Crystal; Space group; Case; Method; Remark; Result; lab value
W5Mo2; C2/m; (110) surface, 8.6 Å film; PBEsol; -; "mean distance to the nearest neighbour 2.608 Å; distance between the film's outermost nuclei 7.619 Å; shortest distance between two atoms 2.503 Å"; -
RuMoWTa; F-43m; neutral Ru antisite on the Mo site (Ru(Mo)), 32-site supercell; PBEsol; -; "mean outward shift of the defect site's first shell of neighbours 0.050 Å; largest shift of a host atom 0.099 Å"; -
epsilon-InSe; P-6m2; -; MACE-MPA-0+D3(BJ) (machine-learned potential); -; energy of formation -0.50 eV per atom; InSe (phase not stated): formation enthalpy = -118 kJ/mol (298.15 K)
L21 InAu2Sc; -; -; PBEsol; -; "density of states within about 0.2 eV of the Fermi level 0.445 states/eV per atom; mean Fermi velocity 7.265 10⁵ m/s"; -
TiMoN; I-4m2; -; PBE; -; energy of formation -0.82 eV per atom; -
ScAgGe; P31m; Al substituting for Ge (next to 6 Ag and 3 Sc), 1 in 18; PBEsol; -; density of states within about 0.4 eV of the Fermi level 0.275 states/eV per atom; -
Zr3GeO8; I-42m; -; PBE; -; "lattice constant a 5.047 Å; lattice constant c 10.59 Å; density 5.842 g/cm³; mean distance to the nearest neighbour 1.961 Å; mean distance from Zr to its 4 nearest neighbours 2.105 Å"; a = 5.005, c = 10.55 Å (neutron diffraction)
NaBeAs; P63/mmc; (11-20) surface, 5.7 Å film; BLYP; -; electron affinity 2.92 eV; -
AlIn5As2Sb4; P3m1; -; PBE; -; calculated gap between filled and empty levels 0.000 eV; -
AlGa3As4; P3m1; (11-20) facet, 6.1 Å thick film; PBE0@PBE; -; electron affinity 3.93 eV; -
NiRuTi2Si2; R-3m; neutral Ru antisite on the Si site (Ru(Si)), 24-atom cell, chemical potentials of the pure elements; LDA; -; defect formation energy 1.13 eV; -
Al4In4As3PSb4; R3m; -; SevenNet-l3i5+D3(BJ) (machine-learned potential); -; bulk modulus 56 GPa; -
ZB GaAs; -; substitutional Fe on the Ga site (Fe(Ga)), 1 out of 16; MACE-MPA-0 (machine-learned potential); -; substitution energy 1.48 eV; -
HfTaO4; P4/mmm; (101) surface, 5.8 Å film; SevenNet-l3i5 (machine-learned potential); -; surface energy 0.80 J/m²; -
InSc2YN4; I4/mmm; substitutional Hf on the Sc site (Hf(Sc)), 1 out of 8; PET-OMat-S (machine-learned potential); -; substitution energy -0.14 eV; -
TaLaO4; P2/c; (010) facet, 11.3 Å thick film; r2SCAN+D3(BJ)-ATM; -; electron affinity 2.62 eV; -
Ti2CN; R-3m; neutral missing C atom (V(C)), 28-site supercell; r2SCAN; -; density of states within about 0.4 eV of the Fermi level 0.319 states/eV per atom; -
ScGdSi2; Amm2; (010) facet, 12.5 Å thick film; PBE; -; net moment 1.89 μB per atom; -
BiCuSeO; P4/nmm; (100) surface, 7.9 Å film; PBE; -; electron affinity 3.78 eV; -
HfMoC; P3m1; -; PBEsol; doubtful: it includes the strain energy of another functional's geometry; energy of formation -0.47 eV per atom; -
ZrCo2Si2; I4/mmm; (100) facet, 5.6 Å thick film; SevenNet-l3i5 (machine-learned potential); -; surface energy 2.17 J/m²; -
B2 AlCo; -; (110) facet, 9.9 Å thick film; PBE; -; density of states within about 0.2 eV of the Fermi level 0.557 states/eV per atom; -
WMo3Se6Te2; -; nanosheet; PBEsol; doubtful; ionization potential 4.95 eV; -
rock-salt LiCl; -; (110) facet, 5.4 Å thick film; PBEsol; -; electron affinity 1.68 eV; -